Calculated properties

1. alpha-quartz SiO2 (#154), native O interstitial complexed with Sn substituting for Si (O_i–Sn_Si), charge +2, spin 1, about C1 symmetry, nucleus: O with 1 O at 1.22 Å, part of the defect and with the most spin: HSE06 ¹⁷O A_iso -39.3 MHz, ¹⁷O dipolar hyperfine coupling T (A∥ = a_iso + 2T) 56.2 MHz, quadrupolar coupling constant χ of oxygen-17 -8.05 MHz, electric field gradient asymmetry parameter 0.36, integrated spin magnetization in the atom's Voronoi volume 1.179 electrons, s contribution to the site's PAW-sphere spin magnetisation 0.016 electrons
2. monoclinic HfO2 (P21/c), P on O's site, charge +2, spin 1/2, on the O site with 3 Hf at a mean 2.08 Å, about C1 symmetry, nucleus: O with 3 Hf at 2.07 to 2.17 Å and 1 P at 2.36 Å, 2.36 Å from the atom with the most spin: r2SCAN on HSE06 geometries (remark: this charge is never the stable one; in a test radical the isotropic part was over 25% off the all-electron value) ¹⁷O A_iso -22.3 MHz, ¹⁷O dipolar hyperfine coupling T (A∥ = a_iso + 2T) -9.26 MHz